Simulation summary

PtRhWV [Pmmm] by mBEEF => V/N 14 Å³/atom
InAlSc [F4̄3m] by HSE12s => V/N 23 Å³/atom
CuSiAsO [R3m] by SevenNet-0 (machine-learned potential) => V/N 17 Å³/atom
Si7Ge [P-43m] by PET-OMat-S (machine-learned potential) => V/N 21 Å³/atom
HfPbK₂Te₄ [P2/m], at 2 GPa by BLYP => V/N 36 Å³/atom
OsHCl₆ [C2/m], at 2 GPa by r2SCAN+rVV10 => V/N 20 Å³/atom
Ga₂Ag₂LaSr [P3̄m1], +2.4% uniaxial strain along [11-20] by HSE => V/N 26 Å³/atom
L12 Ni₃Cr, +1% uniaxial strain along [001] by AM05 => V/N 11 Å³/atom